The reaction [C4H12NSi]H* + Ru(EtCp)2 → [C4H12NSi]Ru(EtCp)* + EtCpH (Ru(EtCp)2 = bis(ethylcyclopentadienyl)ruthenium) at a full inhibitor layer of bis(dimethylamino)dimethylsilane (bound by SiMe2(NMe2)2 + 2 H* → SiC4H13N* + C2H7N; 2.0 per nm²), less one molecule per cell, on W native oxide, modeled as a-WO₃ with 4.1 OH/nm² (1.46 nm² periodic slab, gas held at 10 Pa) was studied in transition-state theory on optB88-vdW//r2SCAN+rVV10 (remark: not checked against measurements; one patch of a glass that a learned potential made; with estimated vibrations), where its base-10 logarithm of the unimolecular rate constant from the adsorbed state in s⁻¹ at 250 °C equals -20.0.
The reaction [C6H4N3]* + MoO2Cl2 → Cl* + [C6H4N3]MoO2Cl at a full inhibitor layer of benzotriazole (bound by benzotriazole + OH* → C6H4N3* + H2O; 3.6 per nm²) on amorphous Al2O3 with 7.2 OH per nm² (1.11 nm² cell, gas at 10 Pa) was studied in transition-state theory on optB88-vdW//r2SCAN+rVV10 (remark: not checked against measurements; from a constrained structure, not a true saddle; one patch of a glass that a learned potential made; the slab has a lower form; the top may be a constrained point on the way into the layer; with estimated vibrations), where its base-10 logarithm of the unimolecular rate constant from the adsorbed state in s⁻¹ at 400 °C equals -4.0.
The reaction H2 → H* + H* on a-MoO₃ surface (4.1 OH nm⁻²) representing the native oxide of molybdenum (1.46 nm² periodic slab, gas held at 10 Pa) was studied in transition-state theory on HSE06-D3(BJ)//r2SCAN+rVV10 (remark: r2SCAN+rVV10 missed its lab check on barriers; one patch of a glass that a learned potential made; with estimated vibrations), where its base-10 logarithm of the unimolecular rate constant from the adsorbed state in s⁻¹ at 250 °C equals -4.6.
The reaction O-H* + Ge2H6 → O-GeH2(GeH3)* + H2 on amorphous SiO₂ after drying, with exposed, strained Si and a free OH coverage of 1.4 per nm² (1.45 nm² periodic slab, gas held at 10 Pa) was studied in transition-state theory on ωB97M-V//r2SCAN+rVV10 (remark: r2SCAN+rVV10 missed its lab check on sticking probabilities; one patch of a glass that a learned potential made; the slab has a lower form; with estimated vibrations), where its base-10 logarithm of the unimolecular rate constant from the adsorbed state in s⁻¹ at 250 °C equals -8.9.
Within transition-state theory on optB88-vdW//r2SCAN+rVV10, the reaction HfCp(NMe2)3 → Hf(C5H5)(NMe2)2* + NMe2* (HfCp(NMe2)3 = (cyclopentadienyl)tris(dimethylamido)hafnium) at a full inhibitor layer of 2,2,6,6-tetramethyl-3,5-heptanedione (enol) (bound by Hthd → C11H19O2* + ½ H2; 1.3 per nm²) on bare W(110) (1.48 nm² cell, gas at 10 Pa) (remark: not checked against measurements; from a constrained structure, not a true saddle; the inhibitors move aside, over an unknown barrier; with estimated vibrations) is found to have a base-10 logarithm of the unimolecular rate constant from the adsorbed state in s⁻¹ at 250 °C of -24.0.
The reaction Ru(cymene)(chd) → Ru(cymene)* + chd* (Ru(cymene)(chd) = (1,3-cyclohexadiene)(p-cymene)ruthenium) at a full inhibitor layer of butanethiol (bound by BuSH → C4H9S* + ½ H2; 5.7 per nm²) on bare Ru(0001) (1.57 nm² cell, gas at 10 Pa) was studied in transition-state theory on optB88-vdW//r2SCAN+rVV10 (remark: not checked against measurements; a surface atom is drawn up, over an unknown barrier; from a constrained structure, not a true saddle; its electronic state is in doubt; with estimated vibrations), where its base-10 logarithm of the unimolecular rate constant from the adsorbed state in s⁻¹ at 250 °C equals -66.0.
Within transition-state theory on HSE06-D3(BJ)//r2SCAN+rVV10, the reaction butanal → C4H7O* + H* (by C-H scission) on model native oxide of Cu: Cu₂O(100), bridging OH coverage 5.6 per nm² (1.43 nm² periodic slab, gas held at 10 Pa) (remark: r2SCAN+rVV10 missed its lab check on sticking probabilities; with estimated vibrations) is found to have a base-10 logarithm of the unimolecular rate constant from the adsorbed state in s⁻¹ at 250 °C of -4.0.
Within transition-state theory on rev-vdW-DF2//r2SCAN+rVV10, the reaction Si-H* + SiMe3(NMe2) → Si-NMe2* + SiHMe3 (SiMe3(NMe2) = (dimethylamino)trimethylsilane) on Si(100) (2×1) reconstructed surface with every dimer atom capped by one H (1.18 nm² periodic slab, gas held at 10 Pa) (remark: this method missed its lab check on sticking probabilities; with estimated vibrations) is found to have a base-10 logarithm of the unimolecular rate constant from the adsorbed state in s⁻¹ at 250 °C of -3.0.
The reaction [C6H4N3]* + HfCp(NMe2)3 → NMe2* + [C6H4N3]Hf(C5H5)(NMe2)2 (HfCp(NMe2)3 = (cyclopentadienyl)tris(dimethylamido)hafnium) at a full inhibitor layer of benzotriazole (bound by benzotriazole + NH2* → C6H4N3* + NH3; 3.4 per nm²), less one molecule per cell, on amorphous Si3N4 with 4.3 NH2 and 4.3 NH per nm² (1.16 nm² cell, gas at 10 Pa) was studied in transition-state theory on HSE06-D3(BJ)//r2SCAN+rVV10 (remark: not checked against measurements; its edge-sharing tetrahedra may be unusually reactive; one patch of a glass that a learned potential made; the slab has a lower form; with estimated vibrations), where its base-10 logarithm of the unimolecular rate constant from the adsorbed state in s⁻¹ at 250 °C equals -15.3.
The reaction RuCp2 → Ru(C5H5)* + C5H5* (RuCp2 = bis(cyclopentadienyl)ruthenium) on clean Mo(110) (1.12 nm² periodic slab, gas held at 10 Pa) was studied in transition-state theory on optB88-vdW//r2SCAN+rVV10 (remark: r2SCAN+rVV10 missed its lab check on sticking probabilities; a higher saddle may lie on the way; crowded by its periodic images; the adsorbed molecule has a nearly broken bond; with estimated vibrations), where its base-10 logarithm of the unimolecular rate constant from the adsorbed state in s⁻¹ at 250 °C equals 2.9.
The reaction N-H* + HfCp(OMe)3 → N-Hf(OMe)3* + CpH (HfCp(OMe)3 = (cyclopentadienyl)trimethoxohafnium) on AlN(0001), with NH2 on three in four of the top Al atoms and NH3 on the rest (1.00 nm² cell, gas at 10 Pa) was studied in transition-state theory on optB88-vdW//r2SCAN+rVV10 (remark: r2SCAN+rVV10 missed its lab check on sticking probabilities; a lower path may exist; the polar slab has an unscreened field; with estimated vibrations), where its base-10 logarithm of the unimolecular rate constant from the adsorbed state in s⁻¹ at 250 °C equals -4.8.
Within transition-state theory on rev-vdW-DF2//r2SCAN+rVV10, the reaction MoCl5 → MoCl4* + Cl* at a full inhibitor layer of aniline (bound by aniline + OH* → C6H6N* + H2O; 2.3 per nm²) on hydroxylated monoclinic ZrO2(-111), with 4.5 bridging OH per nm² (1.33 nm² cell, gas at 10 Pa) (remark: not checked against measurements; an unconfirmed saddle; other bonds change too; with estimated vibrations) is found to have a base-10 logarithm of the unimolecular rate constant from the adsorbed state in s⁻¹ at 400 °C of 12.7.